Computed values

diamond (carbon), O(C), q = -1, 1 unpaired spin, defect density 1e20 cm⁻³, without phonon-carrier scattering / PBEsol (partly with r2SCAN force constants) + T-matrix and Boltzmann transport (remark: the same calculation in r2SCAN missed its lab check on dopants that give free carriers; leaves out scattering by the defect's spin or reorientation; rough, as its spin state depends on the k-points) / phononic thermal conductivity kph at 200 K: 1310 W/mK / phononic thermal conductivity kph at 400 K: 522 W/mK / phononic thermal conductivity kph at 600 K: 428 W/mK
magnesium oxide (MgO) (Fm-3m), Br(O), 1×10²⁰ cm⁻³ of defects in the +1 charge state, neglecting phonon-carrier scattering / r2SCAN + T-matrix and Boltzmann transport (remark: this method missed its lab check on dopants that give free carriers; the defect's scattering is probably a little low) / phononic thermal conductivity kph at 200 K: 55.0 W/mK / phononic thermal conductivity kph at 400 K: 29.2 W/mK / phononic thermal conductivity kph at 600 K: 19.8 W/mK
beta-silicon nitride, Mg(Si), charge q = 0, 2S = 2, n_def = 1×10²⁰ cm⁻³, direction-averaged / HSE06 (partly with r2SCAN force constants) + T-matrix and Boltzmann transport (remark: the same calculation in r2SCAN missed its lab check; leaves out scattering by the defect's spin or reorientation; this method makes the pure crystal's conductivity far too high; the force constants are rough) / phononic thermal conductivity kph at 200 K: 98.2 W/mK / phononic thermal conductivity kph at 400 K: 58.6 W/mK / phononic thermal conductivity kph at 600 K: 43.7 W/mK
ZB gallium arsenide, Sb(Ga), 1×10²⁰ cm⁻³ of defects in the +2 charge state, neglecting phonon-carrier scattering / HSE06 (partly with r2SCAN force constants) + T-matrix and Boltzmann transport (remark: the same calculation in r2SCAN missed its lab check on dopants that give free carriers; the defect's scattering is probably a little low; the change in the bonds probably reaches beyond the atoms calculated; from a small supercell, whose images affect the defect strongly) / phononic thermal conductivity kph at 200 K: 52.2 W/mK / phononic thermal conductivity kph at 400 K: 27.0 W/mK / phononic thermal conductivity kph at 600 K: 18.0 W/mK
zinc-blende aluminum arsenide, Si(i), 1×10²⁰ cm⁻³ of defects in the +2 charge state, neglecting phonon-carrier scattering / PBEsol (partly with r2SCAN force constants) + T-matrix and Boltzmann transport (remark: the same calculation in r2SCAN missed its lab check on dopants that give free carriers; the defect's scattering is probably a little low) / phononic thermal conductivity kph at 200 K: 37.8 W/mK / phononic thermal conductivity kph at 400 K: 22.0 W/mK / phononic thermal conductivity kph at 600 K: 15.9 W/mK
zinc-blende GeSi, Nb(Si), ordered approximant, q = -1 defect with 2 unpaired e⁻, 1E20 defects/cc, free-carrier scattering not included / HSE06 (partly with r2SCAN force constants) + T-matrix and Boltzmann transport (remark: the same calculation in r2SCAN missed its lab check on dopants that give free carriers; leaves out scattering by the defect's spin or reorientation; from a small supercell, whose images affect the defect strongly; the real, disordered material conducts heat much less well) / phononic thermal conductivity kph at 200 K: 58.8 W/mK / phononic thermal conductivity kph at 400 K: 34.6 W/mK / phononic thermal conductivity kph at 600 K: 26.2 W/mK
indium gallium zinc oxide (ZnInGaO4) (R3m), W(Zn), modeled as ordered, 1 x 10^20 defects per cm^3 of charge +4, ignoring phonon scattering by free carriers, mean over all directions / HSE06 (partly with r2SCAN force constants) + T-matrix and Boltzmann transport (remark: the same calculation in r2SCAN missed its lab check on dopants that give free carriers; the defect's scattering is probably a little low; the real, disordered material conducts heat much less well) / phononic thermal conductivity kph at 200 K: 23.0 W/mK / phononic thermal conductivity kph at 400 K: 11.9 W/mK / phononic thermal conductivity kph at 600 K: 8.27 W/mK
wurtzite gallium nitride (P63mc), Mo(Ga), defect conc. 1E20/cm3, q = +1, 2 unpaired e⁻, directional avg., excl. free-carrier scattering / PBEsol (partly with r2SCAN force constants) + T-matrix and Boltzmann transport (remark: the same calculation in r2SCAN missed its lab check on dopants that give free carriers; the defect's scattering is probably a little low; leaves out scattering by the defect's spin or reorientation; from a small supercell, whose images affect the defect strongly) / phononic thermal conductivity kph at 200 K: 191 W/mK / phononic thermal conductivity kph at 400 K: 101 W/mK / phononic thermal conductivity kph at 600 K: 70.0 W/mK
wurtzite AlN (P63mc), C on N's site, charge -1, no free-carrier scattering, 1e20 defects/cm³, averaged over directions / r2SCAN + T-matrix and Boltzmann transport (remark: this method missed its lab check on dopants that give free carriers; the defect's scattering is probably a little low; the change in the bonds probably reaches beyond the atoms calculated) / phononic thermal conductivity kph at 200 K: 582 W/mK / phononic thermal conductivity kph at 400 K: 203 W/mK / phononic thermal conductivity kph at 600 K: 123 W/mK
beta-silicon carbide, Cr(Si), neutral charge state, spin moment 2 μB, defect density 1×10²⁰ cm⁻³ / HSE06 (partly with r2SCAN force constants) + T-matrix and Boltzmann transport (remark: the same calculation in r2SCAN missed its lab check; leaves out scattering by the defect's spin or reorientation; may not be converged in the phonon mesh; from a small supercell, whose images affect the defect strongly) / phononic thermal conductivity kph at 200 K: 460 W/mK / phononic thermal conductivity kph at 400 K: 224 W/mK / phononic thermal conductivity kph at 600 K: 154 W/mK
zinc-blende InAs (F-43m), interstitial Si, charge +2, no free-carrier scattering, 1e20 defects/cm³ / HSE06 (partly with r2SCAN force constants) + T-matrix and Boltzmann transport (remark: the same calculation in r2SCAN missed its lab check on dopants that give free carriers; the defect's scattering is probably a little low) / phononic thermal conductivity kph at 200 K: 25.8 W/mK / phononic thermal conductivity kph at 400 K: 13.5 W/mK / phononic thermal conductivity kph at 600 K: 8.96 W/mK
cubic boron arsenide, C(As), 1×10²⁰ cm⁻³ of defects in the -1 charge state, neglecting phonon-carrier scattering / PBEsol (partly with r2SCAN force constants) + T-matrix and Boltzmann transport (remark: the same calculation in r2SCAN missed its lab check on dopants that give free carriers; from a small supercell, whose images affect the defect strongly) / phononic thermal conductivity kph at 200 K: 294 W/mK / phononic thermal conductivity kph at 400 K: 174 W/mK / phononic thermal conductivity kph at 600 K: 133 W/mK